Computed values

crystal  space group  theory  formation energy [eV/atom]
TaFeNiRu  No. 47  r2SCAN  -0.21